First-principles data

An S atom (bonded to 2 Si and Ti of the surface) of reacted SF4 (split into S (on Si and Ti), 3 × F (on Ti) and F (on Si and Ti)) on bare C54-TiSi2(001) (coverage 0.64 per nm²) was studied in r2SCAN+rVV10 (remark: the thin slab distorts; the surface is metastable, as it has a lower form; other products may be lower), where its S–Si bond length to the surface equals 2.23 Å, its S–Ti bond length to the surface equals 2.50 Å and its height relative to the topmost heavy atom of the surface before adsorption equals 1.4 Å.